Computed values

* Sc4Pt2In5 (P2/m): r2SCAN ε_2^inter(3 eV) 12, ε_2^inter(5 eV) 8.3
* Zr4Ti2Ga3N3 (C2/c): r2SCAN nearest-neighbour Ti–N distance 2.11 Å, nearest-neighbour Zr–N distance 2.25 Å, shortest Ga–Ga distance 2.74 Å
* Mn5V(PO4)6 (P1): r2SCAN+U average Bader volume per Mn atom 9.1 Å³, average Bader volume per V atom 6.7 Å³, average Bader volume per P atom 2.8 Å³, average Bader volume per O atom 15.1 Å³
* NiLa6Ge2S14 (P3): r2SCAN Ni local moment 1.45 Bohr magnetons
* Bi2Pt2Pd (R-3m): r2SCAN average Bader volume per Pd atom 19.8 Å³, average Bader volume per Pt atom 20.6 Å³, average Bader volume per Bi atom 22.9 Å³
* Sr2Ni3Si2 (Pmma): r2SCAN (remark: metallic, and in good metals electrons carry most of the heat) bulk-to-shear modulus ratio 2.01, longitudinal sound velocity v_L 5.00 km s⁻¹, transverse elastic wave velocity v_t 2.73 km s⁻¹, mean acoustic wave velocity 3.05 km s⁻¹, T_Debye 340 K, κ_min 0.82 W/m-K
* Pr3CeK4S8 (R-3m): r2SCAN+rVV10 ΔE_f -2.14 eV/atom
* Sc12C5O (C2/m): r2SCAN ΔE_f -0.85 eV/atom
* PtV15 (Pm-3m): r2SCAN average Bader volume per V atom 12.7 Å³, average Bader volume per Pt atom 22.5 Å³
* C3H7CdNO6 (Pna2_1): HSE06 calculated VBM–CBM gap 6.64 eV
* Ba3Ca3Ag4 (Amm2): r2SCAN volume 34.8 Å^3/atom
* Ba3As2 (I-42d): r2SCAN+rVV10 DOS effective mass m_d* of the conduction band 0.43 mₑ, conduction band effective density of states N_c at 300 K 7.2e+18 cm⁻³, gap to the next-higher conduction band 0.41 eV, hole effective mass 0.85 mₑ, m_h* (DOS) 1.2 mₑ, valence-band effective DOS at 300 K 3.5e+19 cm⁻³